Formula	Case	Theory	Remark	Mo 3d5/2 core-level binding energy (CLBE, Fermi-level reference, aligned to one measured peak) [eV]	ΔEB(Mo 3d5/2) relative to the substrate line [eV]
uncovered (110) face of molybdenum	surface Mo atom (bonded to 10 Mo, and to Al of the adsorbate; 0.1 Å below the adsorbate-free surface's top heavy atom) beside intact adsorbed AlMe2(OiPr), adsorbed at an areal density of 0.89/nm²	RPBE ΔSCF on r2SCAN+rVV10 geometries	its lab check passed, but had no case like this; at best metastable, as a reacted form is lower	227.44	-0.46